hydroxylated (101) face of α-cristobalite SiO2 with 4.9 OH nm⁻² present as single silanols, band of the O-H stretch of weakly hydrogen-bonded OH bonded to Si (one mode per cell) at the reacting site after the step O-Hf(OMe)3* + H2S → O-Hf(OMe)2(SH)* + MeOH (earlier: Hf(OMe)4 monomer binds at O-H and loses OMe as MeOH), in-plane cell area of 1.6 nm²
functional: r²SCAN+rVV10
remark: such values missed their lab check in r2SCAN+rVV10; the product may have lower forms; rough for a hydrogen-bonded group
fundamental frequency in the Morse oscillator model: 3433 cm-1